Simulation summary

- Cu2ZnSiTeSe3 (Cm): r2SCAN electronic permittivity by r2SCAN 9.10
- Cu2ZnSiSe2S2 (Pc): r2SCAN electronic permittivity by r2SCAN 7.32
- RuAsTe (P2_1/c): r2SCAN electronic permittivity by r2SCAN 18.07
- chalcopyrite AgGaTe2: r2SCAN electronic permittivity by r2SCAN 9.91; vs lab value: electronic permittivity 11.86 (chalcopyrite, in the basal plane)
- Hf2SeS5 (Pm): r2SCAN electronic permittivity by r2SCAN 7.35
- Zn8Te7S (F-43m): r2SCAN electronic permittivity by r2SCAN 7.65
- Li2MgTiO4 (I-4m2): r2SCAN electronic permittivity by r2SCAN 4.45
- GaSiTe (R-3m): r2SCAN electronic permittivity by r2SCAN 9.37
- calcium-ferrite-type CaGa2O4 (Pnma): r2SCAN electronic permittivity by r2SCAN 3.97
- BaYCuTe3 (Cmcm): r2SCAN electronic permittivity by r2SCAN 7.97
- SrCa2WN4 (Pbca): r2SCAN electronic permittivity by r2SCAN 4.89
- orthorhombic TeF6: r2SCAN electronic permittivity by r2SCAN 2.03